Calculated properties

1. holmium rhodium germanide (Ho4Rh7Ge6) (Im-3m): DFT-r2SCAN superconducting Tc at mu* = 0.10 in the absence of 4f moments 0.36 K, superconducting Tc at mu* = 0.16 in the absence of 4f moments 0.00 K
2. Er-Zn compound ErZn2 (Imma): DFT-r2SCAN superconducting Tc at mu* = 0.10 in the absence of 4f moments 0.72 K, superconducting Tc at mu* = 0.16 in the absence of 4f moments 0.13 K
3. holmium platinum arsenide (HoPtAs) (P63/mmc): DFT-r2SCAN superconducting Tc at mu* = 0.10 in the absence of 4f moments 0.14 K, superconducting Tc at mu* = 0.16 in the absence of 4f moments 0.00 K
4. TmRuGe (Pnma): DFT-r2SCAN superconducting Tc at mu* = 0.10 in the absence of 4f moments 3.3 K, superconducting Tc at mu* = 0.16 in the absence of 4f moments 1.4 K
5. TbAl2Ge2 (P-3m1): DFT-r2SCAN superconducting Tc at mu* = 0.10 in the absence of 4f moments 0.13 K, superconducting Tc at mu* = 0.16 in the absence of 4f moments 0.00 K
6. Tb-Mg-Ir compound Tb4MgIr (F-43m): DFT-r2SCAN superconducting Tc at mu* = 0.10 in the absence of 4f moments 1.1 K, superconducting Tc at mu* = 0.16 in the absence of 4f moments 0.35 K
7. Dy-Zn compound DyZn12 (I4/mmm): DFT-r2SCAN superconducting Tc at mu* = 0.10 in the absence of 4f moments 0.00 K, superconducting Tc at mu* = 0.16 in the absence of 4f moments 0.00 K
8. B2 C2 Ho1 (P4/mbm): DFT-r2SCAN superconducting Tc at mu* = 0.10 in the absence of 4f moments 4.6 K, superconducting Tc at mu* = 0.16 in the absence of 4f moments 1.4 K
9. Tb-Ni-Al compound Tb2Ni2Al (Immm): DFT-r2SCAN superconducting Tc at mu* = 0.10 in the absence of 4f moments 0.43 K, superconducting Tc at mu* = 0.16 in the absence of 4f moments 0.00 K
10. Er-Cu-Al compound Er6Cu16Al7 (Fm-3m): DFT-r2SCAN superconducting Tc at mu* = 0.10 in the absence of 4f moments 0.00 K, superconducting Tc at mu* = 0.16 in the absence of 4f moments 0.00 K
11. dysprosium antimonide (Dy4Sb3) (I-43d): DFT-r2SCAN superconducting Tc at mu* = 0.10 in the absence of 4f moments 2.1 K, superconducting Tc at mu* = 0.16 in the absence of 4f moments 0.81 K
12. Er-Y-Al compound Er4YAl15 (R-3m): DFT-r2SCAN superconducting Tc at mu* = 0.10 in the absence of 4f moments 0.00 K, superconducting Tc at mu* = 0.16 in the absence of 4f moments 0.00 K